DFT results

- LuZr (Cm), -2.4% uniaxial strain along [010], other dimensions held: GGA-PBEsol DOS near EF (about ±0.2 eV) 1.216 states/eV per atom, strain energy Es 6.016 meV atom⁻¹, uniaxial stress (tension positive) -3.228 GPa